Calculated properties

| Formula | Symmetry | Case | Method | Result |
|---|---|---|---|---|
| V$_{2}$CrB$_{6}$ | P6/mmm, no. 191 | point defect $\mathrm{Zr_{V}}$, 1-in-12 replacement | GGA-PBEsol | density of states within about 0.4 eV of the Fermi level 0.443 states/eV per atom; spin polarisation near the Fermi level 9.54 %; largest spin moment on one atom 1.080 μB |
| Hf$_{4}$C$_{3}$S | P6$_{3}$/mmc, no. 194 | neutral point defect $\mathrm{V_{C}}$ (site 1 of 2), 48-atom host supercell | r²SCAN+SOC | density of states within about 0.4 eV of the Fermi level 0.265 states/eV per atom |
| La$_{3}$Co | Pnma, no. 62 | - | SOGGA | density of states within about 0.4 eV of the Fermi level 1.174 states/eV per atom |
| Ba$_{2}$AuS$_{3}$ | C2/m, no. 12 | point defect $\mathrm{As_{Au}}$, 1-in-5 replacement | GGA-PBEsol | density of states within about 0.4 eV of the Fermi level 0.103 states/eV per atom |
| Ca2AuCu | P4/mmm | Ag substituting for Cu, 1 in 8 | HSE | density of states within about 0.4 eV of the Fermi level 0.571 states/eV per atom |
| Co5NiSe8 | I-4m2 | neutral Co vacancy (4-fold site), 28-atom cell | TASK | density of states within about 0.4 eV of the Fermi level 0.587 states/eV per atom |
| rocksalt tantalum carbide | - | point defect $\mathrm{Pt_{Ta}}$, 1-in-16 replacement | vdW-DF2 | density of states within about 0.4 eV of the Fermi level 0.363 states/eV per atom |
| B2 PdAl | Pm$\bar{3}$m, no. 221 | - | sX-LDA | density of states within about 0.4 eV of the Fermi level 0.248 states/eV per atom |
| Ta5CN4 | P-6m2 | - | GGA-PBEsol | density of states within about 0.4 eV of the Fermi level 0.312 states/eV per atom |
| TaPt4Zn3 | P4/mmm | - | vdW-DF-cx | density of states within about 0.4 eV of the Fermi level 0.346 states/eV per atom |
| Ru$_{4}$NiAl$_{5}$ | P4/mmm, no. 123 | - | r²SCAN | density of states within about 0.4 eV of the Fermi level 0.607 states/eV per atom |
| NaPd$_{3}$Si$_{2}$ | Imm2, no. 44 | - | HSE | density of states within about 0.4 eV of the Fermi level 0.176 states/eV per atom |
| InPd4Sb3 | Imm2 | - | GGA-PBEsol | density of states within about 0.4 eV of the Fermi level 0.451 states/eV per atom; shear modulus (Hill average) 31.63 GPa; Young's modulus (Hill average) 87.36 GPa; Poisson's ratio (Hill average) 0.381; longitudinal speed of sound in a polycrystal 4.174 km/s; transverse speed of sound in a polycrystal 1.831 km/s |
| Pt3Ag2 | P1 | neutral Pt vacancy (site 2 of 6), 30-atom cell | r²SCAN | density of states within about 0.4 eV of the Fermi level 0.778 states/eV per atom |
| TiMoSiGe | Pmm2, no. 25 | point defect $\mathrm{As_{Ge}}$, 1-in-8 replacement | GGA-PBEsol | density of states within about 0.4 eV of the Fermi level 0.613 states/eV per atom |
| Nb$_{3}$Ru$_{5}$Co$_{2}$Ag$_{2}$ | Pm, no. 6 | - | GGA-PBEsol | density of states within about 0.4 eV of the Fermi level 0.852 states/eV per atom; spin polarisation near the Fermi level -4.74 %; largest spin moment on one atom 0.472 μB |
| Hf$_{6}$ZrCN$_{6}$ | R3m, no. 160 | - | r²SCAN+SOC | density of states within about 0.4 eV of the Fermi level 0.278 states/eV per atom |
| Ag$_{2}$RhBr$_{6}$ | P$\bar{3}$1m, no. 162 | - | r²SCAN+rVV10 | density of states within about 0.4 eV of the Fermi level 0.784 states/eV per atom |
| Ta$_{2}$CN | Cmc2$_{1}$, no. 36 | neutral point defect $\mathrm{V_{Ta}}$, 32-atom host supercell | HSE | density of states within about 0.4 eV of the Fermi level 0.345 states/eV per atom |
| B2 IrAl | Pm-3m | Bi substituting for Al, 1 in 16 | r²SCAN+D3(BJ)-ATM | density of states within about 0.4 eV of the Fermi level 0.499 states/eV per atom |
| La$_{2}$ScPd$_{4}$Sb$_{3}$ | P$\bar{4}$m2, no. 115 | - | WC | density of states within about 0.4 eV of the Fermi level 0.535 states/eV per atom |
| Ti$_{6}$TaIn$_{5}$ | Cmmm, no. 65 | point defect $\mathrm{Sn_{In}}$ (site 1 of 3), x_Sn = 10% | HSE | density of states within about 0.4 eV of the Fermi level 0.664 states/eV per atom |
| MoReS$_{3}$Se | P2/m, no. 10 | - | r²SCAN | density of states within about 0.4 eV of the Fermi level 0.413 states/eV per atom |
| In$_{8}$N$_{5}$As$_{3}$ | P3m1, no. 156 | point defect $\mathrm{Pb_{In}}$ (site 2 of 8), 1-in-24 replacement | OFR2 | density of states within about 0.4 eV of the Fermi level 0.140 states/eV per atom |
| La$_{4}$CuO$_{7}$ | C2/m, no. 12 | - | GGA-PBEsol | density of states within about 0.4 eV of the Fermi level 0.062 states/eV per atom; shear modulus (Hill average) 55.36 GPa; Young's modulus (Hill average) 145.3 GPa; Poisson's ratio (Hill average) 0.312 |
| Sr2CuNi3Sb4 | C222 | - | r²SCAN | density of states within about 0.4 eV of the Fermi level 0.486 states/eV per atom |
| IrAu$_{2}$Zn$_{5}$ | C2/m, no. 12 | - | r²SCAN+rVV10 | density of states within about 0.4 eV of the Fermi level 0.267 states/eV per atom |
| pyrite-type ruthenium dioxide | - | point defect $\mathrm{Bi_{Ru}}$, x_Bi = 12.5% | HSE | density of states within about 0.4 eV of the Fermi level 0.301 states/eV per atom |
| Mn$_{3}$CdGe$_{2}$ | P6/mmm, no. 191 | - | r²SCAN+rVV10 | density of states within about 0.4 eV of the Fermi level 0.490 states/eV per atom; spin polarisation near the Fermi level -25.06 %; largest spin moment on one atom 3.240 μB |
| ZrWCoSi$_{2}$ | I$\bar{4}$m2, no. 119 | point defect $\mathrm{Mn_{W}}$, 1-in-5 replacement | r²SCAN | density of states within about 0.4 eV of the Fermi level 0.591 states/eV per atom; spin polarisation near the Fermi level -17.56 %; net spin moment of the cell 12.56 μB; largest spin moment on one atom 3.119 μB |
| manganese tungstate | P$\bar{1}$, no. 2 | point defect $\mathrm{Cr_{Mn}}$, 1-in-6 replacement | optB88-vdW | density of states within about 0.4 eV of the Fermi level 0.235 states/eV per atom; spin polarisation near the Fermi level 15.63 %; net spin moment of the cell 1.703 μB; largest spin moment on one atom 4.105 μB |
| Sc$_{4}$As$_{3}$Te | Cmmm, no. 65 | point defect $\mathrm{Zr_{Sc}}$ (next to 5 As and 1 Te), 1-in-16 replacement | HISS | density of states within about 0.4 eV of the Fermi level 0.247 states/eV per atom |